Calculated properties

- amorphous In-Zn oxide (In:Zn = 2:1), In atom (with a share of the trapped electrons; neighbours O at 2.05, 2.12 and 2.35 Å; nearest metal In at 2.77 Å; 2.67 Å from the defect) at interstitial H (charge -1; as a hydroxyl; nearest metals Zn at 2.4 Å, Zn at 2.5 Å, In at 2.7 Å, In at 2.8 Å and In at 3.0 Å): HSE06 on r²SCAN geometries (remark: such values missed their lab check, which had only other elements; a learned potential made the glass; metals trap two of the electrons, and in HSE06 such forms are almost never as stable as charge +1; includes a lasting rearrangement of the glass) quadrupole coupling C_Q of ¹¹⁵In -462 MHz, field-gradient asymmetry η 0.74